Task: estimate the r2SCAN with HSE06 band edges result for oxygen replacing fluorine (OF) in CaF<sub>2</sub> (Fm-3m) (remark: this method missed its lab check).
Answer: lowest thermodynamically stable charge state -1 e

Task: estimate the LDA on r2SCAN geometries result for the γ-line for a rigid shift of 1/2[1-10] on the (110) plane of MgO (Fm-3m) (ε<sub>zz</sub> = −3% (z ∥ plane normal), enthalpy at the corresponding fixed σ<sub>zz</sub>) (remark: not checked against measurements).
Answer: γ<sub>usf</sub> with in-plane atomic positions held fixed and relaxation along the plane normal 1559 mJ/m²

Q: What does r2SCAN meta-GGA give for an O atom (bonded to 3 In; 3.95 Å from the defect) at interstitial H (charge +1; as a hydroxyl; nearest metals In at 2.4 Å, In at 2.5 Å, In at 2.6 Å, Ga at 3.1 Å and In at 3.1 Å) in amorphous oxide with a metal composition of In:Ga:Zn = 3:1:1 (remark: not checked against measurements; a learned potential made the glass; without the cell's charged background, about 0.2 eV higher per unit of positive charge; with the core hole its sign may differ)?
A: The O 1s binding energy shift in the initial-state approximation, relative to the O mean in the pristine film is -0.50 eV and the O 1s binding energy shift without final-state effects, relative to the same atom in the absence of the defect is 0.17 eV.

Q: What does HSE06 hybrid DFT give for a regular Si-Si bond with added H near the interface of SiO2 on Si(001) (0.2 Å deep in a-SiO<sub>2</sub>, measured from interface 2) (remark: one site in one model; the passivant doesn't stay bonded at the defect)?
A: The total spin moment in charge state -1 is 0.00 Bohr magnetons, the nearest-neighbour distance of the H atom (H–Si), q = -1 is 1.5 Å and the Q(H) from IAO analysis, charge state -1 is -0.17 e.

Q: What does r2SCAN meta-GGA give for HfO<sub>2</sub> in the orthorhombic Pbcn structure (epitaxial constraint: polar phase (001), biaxial strain -1%, orientation chosen by lowest energy for this phase) (remark: not checked against measurements)?
A: The energy above the polar Pca2_1 film is 14.4 meV per formula unit.

Q: What does DD-r2SCAN give for F on O's site next to interstitial H in alpha-quartz SiO2 (P3221) (in its lowest form at each charge) (remark: the pair may not be bound; not checked against measurements)?
A: The (+2/0) transition level above the valence band is 4.66 eV, the pressure coefficient of ε(+2/0) − E<sub>V</sub> is 110 meV/GPa and the pressure coefficient of the (+2/0) transition level relative to the conduction band, as depth below the CBM is 19 meV/GPa.

Q: What does ωB97M-V//ωB97X-D3(BJ) give for the gas-phase ion-pair formation e⁻ + ZnEt(NHtBu) → ZnEt⁻ + NHtBu⁺ (rearranged) + e⁻ (remark: not checked against measurements)?
A: The thermochemical onset at 0 K is 7.46 eV.

Q: What does harmonic transition-state theory on optB88-vdW//rev-vdW-DF2 give for the reaction SiH2N(C(CH3)(NCH(CH3)2))(CH(CH3)2)* → iPr-amd* + SiH2* on Co(0001) (iPr-amd: N,N'-diisopropylacetamidinate) (remark: the same calculation in rev-vdW-DF2 missed its lab check on barriers; the barrier may be far too high, as the path may not begin at the reactant's lowest pose; further bonds break past the saddle)?
A: The base-10 logarithm of the forward reaction rate constant in s⁻¹ at 200 °C is 0.3, the base-10 logarithm of the forward reaction rate constant in s⁻¹ at 300 °C is 2.3, the base-10 logarithm of the forward reaction rate constant in s⁻¹ at 400 °C is 3.7 and the log10 of the reverse reaction rate per site in s⁻¹ at unit coverages and 300 °C is 1.5.

Task: estimate the ωB97X-D3(BJ) result for gaseous Rh(EtCp)2 (name: bis(ethylcyclopentadienyl)rhodium).
Answer: vibrational zero-point energy 7.659 eV

Task: estimate the r2SCAN + Boltzmann transport result for ScCo2Si2 (I4/mmm) (remark: this method missed its lab check).
Answer: electrical resistivity due to phonon scattering at 373 K, current along a 24.8 micro-ohm cm, electron-phonon resistivity at 373 K along [001] 11.9 micro-ohm cm and direction-averaged phonon-limited resistivity at 373 K 18.2 micro-ohm cm

Task: estimate the DD-RSH-CAM result for chromium replacing silicon (CrSi) in beta-Si<sub>3</sub>N<sub>4</sub> (remark: less sure for a partly filled d or f shell; this method missed its lab check).
Answer: (+1/0) donor level above the valence band 0.57 eV, (+1/0) donor level below the conduction band 6.32 eV, (0/-1) acceptor level above the valence band 2.58 eV, (0/-1) acceptor level below the conduction band 4.30 eV, (-1/-2) double acceptor level above the valence band 4.64 eV and (-1/-2) double acceptor level below the conduction band 2.24 eV

Task: estimate the optB88-vdW//rev-vdW-DF2 result for loss of one Br atom from adsorbed SiBrCl<sub>2</sub> to the surface, forming SiCl<sub>2</sub>* and Br*, on Si-terminated TiSi<sub>2</sub> (C54) (111) (remark: the same calculation in rev-vdW-DF2 missed its lab check).
Answer: energy barrier for the surface reaction from the adsorbed initial state 0.13 eV